Calculated properties

ScSbTe3, nanosheet, two monolayers stacked with a 180° twist, tellurium above deeper-lying tellurium
functional: PBE+D3(BJ)
adhesion energy between the two layers: 0.380 J/m²

PdNiSTe (P3m1)
functional: WC
density of states within about 0.4 eV of the Fermi energy: 0.596 states/eV per atom

RbAu3PBr (P3m1)
functional: GGA-PBE
orientationally averaged effective hole mass (harmonic average): 0.349 m_e

Hf2TiSnC2O2 (Pm), 1 + 1 superlattice
functional: r²SCAN
ΔEf: -1.46 eV per atom